{"compound": "Si7C4Ge3", "space_group": "P1", "system": "neutral Si vacancy (site 2 of 7), 28-atom cell", "method": "DFT-PBEsol", "density of states N(E) averaged over approximately E_F ± 0.4 eV [states/eV per atom]": 0.179}
{"compound": "ZrVTe4", "system": "As substituting for Te (next to 1 V and 2 Zr) in a sheet, 1 in 24", "method": "DFT-r2SCAN", "density of states N(E) averaged over approximately E_F ± 0.4 eV [states/eV per atom]": 0.469, "degree of spin polarisation around E_F [%]": 53.96, "total magnetic moment per cell [μ_B]": 9.145, "largest single-site spin moment (m_max) [μ_B]": 1.905}
{"compound": "Ge2MnSe4", "space_group": "R-3m", "system": "Al substituting for Mn, 1 in 4", "method": "BEEF-vdW", "remark": "doubtful: it relaxed to a cell whose proportions differ from the given one's by over 8%", "density of states N(E) averaged over approximately E_F ± 0.4 eV [states/eV per atom]": 0.298, "degree of spin polarisation around E_F [%]": 27.60, "total magnetic moment per cell [μ_B]": 9.096, "largest single-site spin moment (m_max) [μ_B]": 3.314}
{"compound": "MgLaPd2Ga intermetallic", "space_group": "I-4m2, No. 119", "system": "zirconium atom occupying a lanthanum lattice site, 1 in 5", "method": "SOGGA", "density of states N(E) averaged over approximately E_F ± 0.4 eV [states/eV per atom]": 0.580}
{"compound": "Ta3MnIr4 intermetallic", "space_group": "Cmmm, No. 65", "method": "OFR2", "density of states N(E) averaged over approximately E_F ± 0.4 eV [states/eV per atom]": 0.591, "degree of spin polarisation around E_F [%]": 2.59, "largest single-site spin moment (m_max) [μ_B]": 2.292}
{"compound": "Sc3GeN2", "space_group": "P63/mmc", "system": "neutral Sc vacancy (6-fold site), 36-atom cell", "method": "DFT-r2SCAN", "density of states N(E) averaged over approximately E_F ± 0.4 eV [states/eV per atom]": 0.172}
{"compound": "Ca2Pd3Ag", "space_group": "R-3m", "system": "neutral Pd vacancy, 24-atom cell", "method": "vdW-DF2", "density of states N(E) averaged over approximately E_F ± 0.4 eV [states/eV per atom]": 0.403}
{"compound": "LaAu2Zn2 intermetallic", "space_group": "I4/mmm, No. 139", "method": "r2SCAN-L", "density of states N(E) averaged over approximately E_F ± 0.4 eV [states/eV per atom]": 0.565}
{"compound": "CaCo2In9 intermetallic", "space_group": "P6/mmm, No. 191", "system": "rhodium atom occupying a cobalt lattice site, 1 in 6", "method": "r2SCAN+rVV10", "density of states N(E) averaged over approximately E_F ± 0.4 eV [states/eV per atom]": 0.300}
{"compound": "Y2IrNiB2N2", "space_group": "P-4m2", "system": "neutral Y interstitial, 32-atom cell", "method": "DFT-r2SCAN", "density of states N(E) averaged over approximately E_F ± 0.4 eV [states/eV per atom]": 0.284}
{"compound": "ScTiN (scandium titanium nitride)", "space_group": "Pnma, No. 62", "method": "DFT-PBEsol", "density of states N(E) averaged over approximately E_F ± 0.4 eV [states/eV per atom]": 0.784}
{"compound": "Cu4TeSe5", "space_group": "Pmmn, No. 59", "system": "phosphorus atom occupying a selenium lattice site (next to 4 Cu), 1 in 20", "method": "DFT-HSE06", "density of states N(E) averaged over approximately E_F ± 0.4 eV [states/eV per atom]": 0.449}
{"compound": "AlB2-type YSi2", "method": "r2SCAN+rVV10", "density of states N(E) averaged over approximately E_F ± 0.4 eV [states/eV per atom]": 0.498}
{"compound": "TaCo3", "space_group": "I4/mmm", "system": "Mo substituting for Ta, 20% Mo", "method": "DFT-PBEsol", "density of states N(E) averaged over approximately E_F ± 0.4 eV [states/eV per atom]": 1.197, "degree of spin polarisation around E_F [%]": -23.74, "total magnetic moment per cell [μ_B]": 9.343, "largest single-site spin moment (m_max) [μ_B]": 0.902}
{"compound": "Sc4Ir2Au", "space_group": "R-3m", "system": "Cd substituting for Au, 1 in 4", "method": "HSE12s", "density of states N(E) averaged over approximately E_F ± 0.4 eV [states/eV per atom]": 0.477}
{"compound": "VWCr2", "space_group": "P4/mmm", "system": "Bi substituting for W, 1 in 8", "method": "r2SCAN+rVV10+SOC", "density of states N(E) averaged over approximately E_F ± 0.4 eV [states/eV per atom]": 0.717}
{"compound": "La2AgSi3", "space_group": "P-6m2", "system": "neutral O interstitial, 24-atom cell", "method": "HISS", "density of states N(E) averaged over approximately E_F ± 0.4 eV [states/eV per atom]": 0.343}
{"compound": "RhPt2B (rhodium platinum boride)", "space_group": "Pmmn, No. 59", "system": "neutral rhodium monovacancy, 32-atom cell", "method": "DFT-r2SCAN", "density of states N(E) averaged over approximately E_F ± 0.4 eV [states/eV per atom]": 0.634}
{"compound": "Pt5Ga3 intermetallic", "space_group": "Pbam, No. 55", "method": "DFT (LDA)", "density of states N(E) averaged over approximately E_F ± 0.4 eV [states/eV per atom]": 0.302}
{"compound": "HfMnAu4 intermetallic", "space_group": "P4/mmm, No. 123", "system": "zirconium atom occupying a hafnium lattice site, 1 in 4", "method": "DFT-PBEsol", "density of states N(E) averaged over approximately E_F ± 0.4 eV [states/eV per atom]": 0.432, "degree of spin polarisation around E_F [%]": 15.85, "total magnetic moment per cell [μ_B]": 15.53, "largest single-site spin moment (m_max) [μ_B]": 3.976}
{"compound": "Ca3Mg4Ge4 (calcium magnesium germanide)", "space_group": "C2/m, No. 12", "system": "neutral magnesium monovacancy, 33-atom cell", "method": "DFT-r2SCAN", "density of states N(E) averaged over approximately E_F ± 0.4 eV [states/eV per atom]": 0.208}
{"compound": "YNiIn", "space_group": "P31m", "method": "HSE03", "density of states N(E) averaged over approximately E_F ± 0.4 eV [states/eV per atom]": 0.567}
{"compound": "NbRhPtPd intermetallic", "space_group": "I-4m2, No. 119", "system": "neutral niobium-on-palladium antisite defect, 32-atom cell", "method": "DFT-HSE06", "density of states N(E) averaged over approximately E_F ± 0.4 eV [states/eV per atom]": 0.420}
{"compound": "InPd4Sb3 (indium palladium antimonide)", "space_group": "Imm2, No. 44", "method": "DFT (LDA)", "density of states N(E) averaged over approximately E_F ± 0.4 eV [states/eV per atom]": 0.460}
{"compound": "ScCu3Ga2", "space_group": "P63/mmc", "method": "OFR2", "density of states N(E) averaged over approximately E_F ± 0.4 eV [states/eV per atom]": 0.363}
{"compound": "gamma-Ti3O5", "space_group": "C2/c", "system": "Cr substituting for Ti (site 2 of 2), 1 in 12", "method": "DFT-PBEsol", "density of states N(E) averaged over approximately E_F ± 0.4 eV [states/eV per atom]": 0.640, "degree of spin polarisation around E_F [%]": -1.91, "total magnetic moment per cell [μ_B]": 2.461, "largest single-site spin moment (m_max) [μ_B]": 2.281}
{"compound": "Hf3SnN2 (hafnium tin nitride)", "space_group": "P6_3/mmc, No. 194", "method": "HSE12s", "density of states N(E) averaged over approximately E_F ± 0.4 eV [states/eV per atom]": 0.236}
{"compound": "Ta2W2S3Se5", "space_group": "Pm, No. 6", "system": "neutral tungsten monovacancy (next to 1 S and 5 Se), 24-atom cell", "method": "TM", "density of states N(E) averaged over approximately E_F ± 0.4 eV [states/eV per atom]": 0.486}
{"compound": "Rh2ZnSn4", "space_group": "R-3m", "system": "Ga substituting for Zn, 1 in 4", "method": "DFT (LDA)", "density of states N(E) averaged over approximately E_F ± 0.4 eV [states/eV per atom]": 0.444}
{"compound": "TiZrCN", "space_group": "R3m", "method": "SG4", "density of states N(E) averaged over approximately E_F ± 0.4 eV [states/eV per atom]": 0.300}
{"compound": "Ca2YAu3 intermetallic", "space_group": "C2/m, No. 12", "system": "lanthanum atom occupying an yttrium lattice site, 1 in 4", "method": "HISS", "density of states N(E) averaged over approximately E_F ± 0.4 eV [states/eV per atom]": 0.513}
{"compound": "Pt9Pd2Au intermetallic", "space_group": "P4/mmm, No. 123", "system": "neutral platinum monovacancy (site 2 of 4), 24-atom cell", "method": "DFT-HSE06", "density of states N(E) averaged over approximately E_F ± 0.4 eV [states/eV per atom]": 0.940}